Formula & Case & Method & Remark & O 1s binding energy shift in the initial-state approximation, relative to the O mean in the pristine film [eV] & Initial-state O 1s core-level binding energy shift relative to the same atom in the defect-free structure [eV] \\
\hline
amorphous InGaZnO$_4$ generated with a cooling rate of 270 K/ps & O atom (bonded to 2 Ga and 1 Zn; 3.17 Å from the defect) at interstitial H (charge -1; as H on metal; nearest metals Ga at 1.7 Å, Ga at 1.8 Å, Ga at 2.5 Å, In at 2.8 Å and Ga at 3.2 Å) & DFT-r2SCAN & not checked against measurements; a learned potential made the glass; usually not the lowest form at this charge; includes a lasting rearrangement of the glass; without the cell's charged background, about 0.2 eV higher per unit of positive charge; with the core hole its sign may differ & -0.64 & -0.07 \\